DFT results

Compound	Symmetry	Method	Remark	Magnetic moment [μB per atom]
Co2NdBa	R3m	DFT (r2SCAN)	4f moments left out	0.00